DFT results

With r²SCAN, we obtain for BaZnIn (Pnma) (elements: In and Zn) an energy cost of the most favourable interchange of one indium atom and one zinc atom of 0.03 eV.